First-principles data

r2SCAN+rVV10 gives one H2O molecule in amorphous TiSi2O6 (at one cell's lowest site, centred 2.28 Å from the nearest atom of the undisturbed glass, closest contact H to O 1.63 Å, at rest) (remark: a learned potential made the glass; bonds of the glass change) a highest harmonic frequency from the guest-only partial Hessian of 3530 1/cm, a guest harm. vib. freq. (2nd highest, glass fixed) of 3160 1/cm, a harmonic vibrational frequency of the guest's 3rd highest mode with the glass atoms frozen of 1620 1/cm, a 4th highest harmonic frequency of the guest (host atoms fixed) of 880 1/cm, a 5th highest harmonic frequency of the guest (host atoms fixed) of 790 1/cm and a 6th highest harmonic frequency of the guest (host atoms fixed) of 570 1/cm.
r2SCAN+rVV10 gives one H2O molecule in vitreous GeS2 (site of lowest insertion energy in one supercell, nearest atom of the unperturbed glass 2.49 Å from its center, tightest contact O–Ge 1.94 Å, thermal motion neglected) (remark: a learned potential made the glass) a 7th highest harmonic frequency of the guest (host atoms fixed) of 410 1/cm, a 8th highest harmonic frequency of the guest (host atoms fixed) of 260 1/cm and a 9th highest harmonic frequency of the guest (host atoms fixed) of 150 1/cm.
r2SCAN+rVV10 predicts that one Xe atom in bond-switching model of amorphous SiO2 at normal density (site of lowest insertion energy in one supercell, nearest atom of the unperturbed glass 3.2 Å from its center, tightest contact Xe–O 3.27 Å, thermal motion neglected) (remark: the glass is a bond-switching model) has a highest harmonic frequency from the guest-only partial Hessian of 70 1/cm, a guest harm. vib. freq. (2nd highest, glass fixed) of 40 1/cm and a harmonic vibrational frequency of the guest's 3rd highest mode with the glass atoms frozen of 20 1/cm.
r2SCAN+rVV10 gives one Xe atom in H-containing amorphous SiBCN (8 at.% H, simulated as Si28B24N54C8H10) (at one cell's bottleneck, in a ring of 5 Si, 2 B, 2 C and 5 N atoms, centred 1.78 Å from the nearest atom of the undisturbed glass, closest contact Xe to B 2.46 Å, at the transition state) (remark: the glass is a bond-switching model) a highest harmonic frequency from the guest-only partial Hessian of 190 1/cm and a guest harm. vib. freq. (2nd highest, glass fixed) of 90 1/cm.
r2SCAN+rVV10 predicts that one N2 molecule in borosilicate glass (Si30B8O72 model, Si:B = 15:4) (site of lowest insertion energy in one supercell, nearest atom of the unperturbed glass 3.22 Å from its center, tightest contact N–O 3.06 Å, thermal motion neglected) (remark: the glass is a bond-switching model) has a highest harmonic frequency from the guest-only partial Hessian of 2500 1/cm, a guest harm. vib. freq. (2nd highest, glass fixed) of 110 1/cm, a harmonic vibrational frequency of the guest's 3rd highest mode with the glass atoms frozen of 80 1/cm, a 4th highest harmonic frequency of the guest (host atoms fixed) of 70 1/cm, a 5th highest harmonic frequency of the guest (host atoms fixed) of 40 1/cm and a 6th highest harmonic frequency of the guest (host atoms fixed) of 40 1/cm.
r2SCAN+rVV10 predicts that one Ar atom in vitreous Ga2O3 (site of lowest insertion energy in one supercell, nearest atom of the unperturbed glass 2.62 Å from its center, tightest contact Ar–O 2.85 Å, thermal motion neglected) (remark: a learned potential made the glass) has a highest harmonic frequency from the guest-only partial Hessian of 160 1/cm, a guest harm. vib. freq. (2nd highest, glass fixed) of 150 1/cm and a harmonic vibrational frequency of the guest's 3rd highest mode with the glass atoms frozen of 90 1/cm.